Computed values

According to r2SCAN, O-deficient site (V_O) with added N close to the a-Al2O3/a-InGaZn4O7 interface (at a depth of 1.9 Å in amorphous Al2O3 from interface 1) (remark: one site in one model; a metastable level in HSE06; the glass itself may hold the carrier; the defect moves or rebonds away from this site; includes a wider rearrangement of the stack; its depth differs with its charge; the same calculation in HSE06 missed its lab check) has a +2/+1 CTL referenced to the VBM of amorphous InGaZn4O7 of 0.67 eV. According to TASK, defect complex of C_O and H near the interface of amorphous HfO2 on amorphous InGaZn4O7 (at a depth of 0.2 Å in amorphous HfO2 from interface 1) (remark: one site in one model; one charge is only metastable; the glass itself may hold the carrier; the passivant doesn't stay bonded at the defect; includes a wider rearrangement of the stack; its depth differs with its charge; the same calculation in HSE06 missed its lab check) has a +1/0 CTL referenced to the VBM of amorphous InGaZn4O7 of 2.72 eV.